DFT results

freestanding (001)-oriented Hf0.5Zr0.5O2 thin film 6 cation layers thick, cut from the ferroelectric orthorhombic Pca2_1 phase, polar axis ∥ c, Hf–Zr alternating planes, 1×2 cell, 2(OH⁻ on +P face + H⁺ on −P face), 1 Mg on Hf and 1 V_O per 53 Å² cell, dopants at the −P surface, in its outermost cation layer by LDA on r2SCAN+rVV10 geometries (remark: the same calculation in r2SCAN+rVV10 missed its lab check; includes a lasting rearrangement of the host; the doped film is only metastable with the dopants in the middle; includes a rearrangement of a face with the dopants in the middle) => segregation energy from the film's middle (negative if favorable) -1.349 eV per Mg